Calculated properties

r²SCAN gives one impact of a neutral 50 eV Ar atom on non-crystalline Al2O3 with F, in reconstructed form (normal incidence, impact line 0.41 Å from an Al atom 1.6 Å below the top and 1.94 Å from an O atom 0.8 Å below the top, slab at 0 K, at peak force on the projectile) (remark: not checked against measurements; one trajectory, not a mean; a learned potential made the glass) a potential energy (relative to the slab at rest and the projectile far away) of 25.43 eV.
PBEsol on r2SCAN geometries predicts that one impact of a neutral 25 eV F atom on Si(100)-2×1 fully covered by Br-Si-Si-Br dimers (normal-incidence trajectory, lateral offset 0.93 Å from Br (2.1 Å above top) and 0.70 Å from Si (at top), T = 0 K, evaluated when the force on the projectile is greatest) (remark: not checked against measurements; one trajectory, not a mean) has a potential energy (relative to the slab at rest and the projectile far away) of 12.36 eV.
r2SCAN+rVV10 on r2SCAN geometries predicts that one impact of a neutral 25 eV Ar atom on Mo(110), with half a layer of O in threefold hollows (2×1) (incident along the normal, on a line that passes 0.97 Å from Mo 0.1 Å below the top and 1.70 Å from Mo at the top, slab at 0 K, at the moment of the greatest force on the projectile) (remark: not checked against measurements; one trajectory, not a mean) has a potential energy (relative to the slab at rest and the projectile far away) of 14.88 eV.
r2SCAN+rVV10 on r2SCAN geometries gives one impact of a neutral 50 eV Ar atom on amorphous SiO2 (1.4 free OH nm⁻²) (incident along the normal, aimed at a point 0.1 Å from the highest Si atom, on a line that passes 1.28 Å from O at the top and 1.96 Å from H 0.1 Å above the top, slab at 0 K, at the moment of the greatest force on the projectile) (remark: not checked against measurements; one trajectory, not a mean; a learned potential made the glass) a potential energy (relative to the slab at rest and the projectile far away) of 23.96 eV.
PBEsol on r2SCAN geometries predicts that one impact of a neutral 25 eV Ar atom on (0001) face of β-Si3N4 with 6.0 × 10¹⁴ NH2/cm² and 6.0 × 10¹⁴ NH/cm² (incident along the normal, on a line that passes 1.55 Å from H 0.1 Å above the top and 0.40 Å from H 0.8 Å below the top, slab at 0 K, at the moment of the greatest force on the projectile) (remark: not checked against measurements; one trajectory, not a mean) has a potential energy (relative to the slab at rest and the projectile far away) of 9.96 eV.